DFT results

When Be interstitial in a-TiN (relaxed from the largest voids, site-averaged) is calculated with r²SCAN (remark: a learned potential made the glass), the magnetic moment of Be (at the easiest hop's saddle) is 0 μB and the distance from Be to its nearest atom (at the easiest hop's saddle) is 1.62 Å. When an N vacancy near the interface of Al2SiO5 on GaN(0001) (0.8 Å into the GaN from interface 2, the N face, (000-1), of GaN against Al2SiO5, at a site bonded to 3 Ga + 1 Si, Fermi level at the VBM of GaN, against N2 molecules) is calculated with HSE (remark: one site in one model; not converged with the cell's size; not checked against measurements), the formation energy (charge -3) is 15.27 eV. When an O atom (bonded to 1 In, 1 Ga and 1 Zn; 3.80 Å from the defect) at interstitial H (charge +1; as a hydroxyl; nearest metals Zn at 2.4 Å, In at 2.6 Å, In at 2.7 Å, Zn at 2.9 Å and Zn at 3.0 Å) in amorphous In-Ga-Zn oxide (In:Ga:Zn = 1:1:2) is calculated with LAK on r2SCAN geometries (remark: such values missed their lab check; a learned potential made the glass), the quadrupole coupling C_Q of ¹⁷O is 3.09 MHz. When the reaction HCOOH* → HCOO* + H* on Mo(321) precovered with 7.2 Cl per nm² (1.11 nm² cell) is calculated with harmonic transition-state theory on rev-vdW-DF2 (remark: this method missed its lab check on clean surfaces' barriers), the log10 of the backward rate constant in s⁻¹ (300 °C, per site at unit coverages) is 3.8. We ran r2SCAN+rVV10 on XeF2 on the hydroxylated (111) surface of cubic bixbyite In2O3, 3.4 bridging OH nm⁻² (undissociated, 0.56 molecules/nm²) (remark: at best metastable, as a reacted form is lower in r2SCAN+rVV10) and found that its deformation energy of the surface is 0.07 eV, its deformation energy of the adsorbate is 0.03 eV, its interaction energy of the deformed adsorbate and surface is -0.84 eV, its nonlocal dispersion term of the adsorption energy is -0.26 eV, its zero-point energy change on adsorption is 0.02 eV and its highest harmonic wavenumber of the adsorbate is 506 cm-1. We ran r2SCAN on HSE06 geometries on Zn_Ga–Be_Ga in alpha-GaN (charge -1, spin 1/2, about C1 symmetry, nucleus: Ga with 4 N at 1.95 to 1.97 Å, 4.59 Å from the atom with the most spin) and found that its net spin on the atom (in its Voronoi cell) is 0.006 electrons. When Cl2 adsorbate on θ-TaN(0001) with 100% NH occupancy of the next N layer sites (undissociated, 1.12 molecules/nm²) is calculated with rev-vdW-DF2 (remark: not checked against measurements; an idealized termination; at best metastable, as a reacted form is lower in r2SCAN+rVV10), the adsorption energy (negative if bound) is -0.59 eV. When the reaction N-H* + AlHMe2 → N-AlMe2* + H2 (first ligand exchange) on β-Si3N4(0001) surface with 6.0 NH2/nm² and 6.0 NH/nm² (cell area 1.50 nm²) is calculated with HSE06-D3(BJ)//r2SCAN+rVV10 with a ωB97M-V cluster correction (remark: r2SCAN+rVV10 missed its lab check on barriers), the activation barrier (from the adsorbed state) is 1.36 eV, the transition-state energy (relative to the separated reactants) is -0.27 eV and the reverse barrier (from the adsorbed products) is 0.95 eV. When intact adsorbed hexafluorobutadiene on pristine GaAs (110) facet (θ = 0.74 nm⁻²) is calculated with r2SCAN on r2SCAN+rVV10 geometries, the shift of the vacuum level by the adsorbate (relative to the adsorbate-free surface) is 0.51 eV. When the band of the bend of OH bonded to Si (mixed with the Si-O stretch of OH bonded to Si; motion of the slab's own bonds; the lower in wavenumber of 2 such; one mode per cell) at the reacting site after the step O-H* + Si(nPr)(OMe)3 → O-Si(OMe)3* + C3H8 on amorphous SiO2 with 4.1 OH/nm² (1.5 nm² surface cell) is calculated with GGA-PBEsol (remark: such values missed their lab check in r2SCAN+rVV10; one small patch, and a learned potential made the glass; the product may have lower forms), the harmonic wavenumber is 1071 cm-1. We ran PBEsol on HSE06 geometries on a vanadium-on-Si substitution next to a Si-on-C antisite in 4H-CSi (space group P6_3mc, #186) (4H, charge -1, spin 1, on quasi-cubic C and Si sites, C3v symmetry) and found that its net spin on all the C atoms is 0.25 electrons, its net spin on all the Si atoms is 0.31 electrons and its net spin on all the V atoms is 1.44 electrons. We ran PBE0-D3(BJ)//ωB97X-D3(BJ) on the product complex of the gas-phase abstraction CoH(PF3)4 + OH → Co(PF3)4 + H2O (doublet) (remark: not checked against measurements) and found that its enthalpy at 298 K relative to the separated reactants is -229.9 kJ/mol. We ran r2SCAN+rVV10 on the reaction 1/2 Cl2(g) → Cl(surface) on clean C(100)-(2×1) surface of diamond, with symmetric dimers, after uptake of 4.0 Cl atoms/nm² (1.01 nm² supercell) (remark: this method missed its lab check on metals; r2SCAN+rVV10's magnetism here may be an artefact) and found that its mean reaction energy (from zero up to this coverage) is -2.28 eV and its mean reaction energy (from 2.0 per nm² up to this coverage) is -2.28 eV. When F_O–F_O in tetragonal O4SiZr (space group I4_1/amd, #141) (charge +1, spin 1/2, about C2 symmetry, nucleus: O with 1 Si at 1.61 Å and 2 Zr at 2.14 to 2.20 Å, 2.14 Å from the atom with the most spin, mean of 2 alike) is calculated with HSE (remark: this charge is never the stable one), the isotropic ¹⁷O hyperfine coupling a is 6.17 MHz, the axial ¹⁷O hyperfine coupling b (A∥ = a + 2b) is -3.01 MHz, the net spin on the atom (in its Voronoi cell) is 0.047 electrons, the net s spin on the atom (in its PAW sphere) is -0.001 electrons and the net p spin on the atom (in its PAW sphere) is 0.006 electrons. When Y_Hf–Nb_Hf in baddeleyite-type HfO2 (charge -1, spin 1/2, about C1 symmetry, nucleus: Y with 7 O at 2.17 to 2.36 Å, part of the defect, 3.3 Å from the atom with the most spin) is calculated with HSE, the net spin on the atom (in its Voronoi cell) is 0.000 electrons. When the reaction Ti(C6H6)2* → Ti(C6H6)* + C6H6* on Si-terminated C54-TiSi2(111) precovered with 7.7 CH3 per nm² (supercell area of 1.82 nm²) is calculated with RPBE//rev-vdW-DF2 (remark: the surface itself rearranges; it binds differently on the clean surface; the clean surface's value is doubtful), the energy of the transition state less that on the clean surface, both relative to the gas is 1.65 eV. We ran r²SCAN on Ni_i in cubic O3Y2 (remark: may be far off, from a poor partition) and found that its Bader charge of the Ni atom (defect charge -2) is -0.36 e. When In2O3 (Ia-3) with P on 3.12% of the In sites (9.5×10²⁰ cm⁻³) (periodic array of neutral dopants, site beside 6 O, at the undoped r2SCAN lattice, site symmetry 2, no spin-orbit coupling) is calculated with HSE06 on r2SCAN geometries (remark: not checked against measurements), the number of free electrons per dopant is 2 and the calculated band gap of the undoped host is 2.587 eV. When an additional B atom in a-TiN (in one cell, at the most stable site, with nearby atoms N 1.48, Ti 2.23, Ti 2.43, Ti 2.44, Ti 2.48, Ti 2.58, Ti 2.63, Ti 2.67, Ti 2.83 Å away, without zero-point energy) is calculated with RPBE on rescaled r2SCAN geometries (remark: not checked against measurements; a learned potential made the glass), the solution energy at the most stable site (per atom, from α-rhombohedral B) is -0.22 eV. We ran PBEsol on HSE06 geometries on N_O–Hf_Al in alpha-Al2O3 (space group R-3c, #167) (charge -1, spin 1/2, about C1 symmetry, nucleus: O with 3 Al at 1.81 to 1.94 Å and 1 Hf at 2.07 Å, 2.07 Å from the atom with the most spin) and found that its isotropic ¹⁷O hyperfine coupling a is 1.47 MHz, its axial ¹⁷O hyperfine coupling b (A∥ = a + 2b) is -5.87 MHz, its quadrupole coupling eQVzz/h of ¹⁷O is 2.05 MHz and its net spin on the atom (in its Voronoi cell) is 0.069 electrons. When the dissociation of adsorbed NH3 into adsorbed NH2 and H on PF3-precovered Rh(111) (3.0 PF3 per nm²) (supercell area of 1.01 nm²) is calculated with harmonic transition-state theory on optB88-vdW//rev-vdW-DF2 (remark: the same calculation in rev-vdW-DF2 missed its lab check on clean surfaces' barriers; any barrier to entering the layer is left out), the log10 of the reaction probability per collision from the gas (300 °C, if the layer doesn't block it) is -4.2. We ran HSE on O_i–Au_Si in diamond cubic Si (lowest formation energy configuration for each q) and found that its lowest principal value of the elastic dipole (positive if it expands the crystal) (charge +1, Fermi level at the valence band top) is -0.6 eV, its middle principal value of the elastic dipole (positive if it expands the crystal) (charge +1, Fermi level at the valence band top) is 2.9 eV and its highest principal value of the elastic dipole (positive if it expands the crystal) (charge +1, Fermi level at the valence band top) is 22.5 eV. We ran PBEsol on rescaled r2SCAN geometries on an extra H atom in amorphous W36Si14N50 (mean over cells, without zero-point energy) (remark: not checked against measurements; for H in metallic glasses such barriers are mostly above the measured ones; a learned potential made the glass) and found that its activation energy of permeation (per atom, from H2 gas) is 0.96 eV. When Be-substituted cubic BN (F-43m) ([Be] = 1.3×10²¹ cm⁻³, 1.56% of B sites) (regularly spaced neutral dopants, constrained to the pristine r2SCAN cell, no SO coupling) is calculated with TASK on r2SCAN geometries (remark: not checked against measurements), the band velocity relative to the undoped band's (corrected for the array's band folding, at the Fermi surface) is 0.93, the spectral weight kept by the unfolded band (at the Fermi surface) is 89 %, the share of the band on Be (at the Fermi surface) is 1.7 % and the share of the band on the replaced atom before doping (at the Fermi surface) is 0.2 %.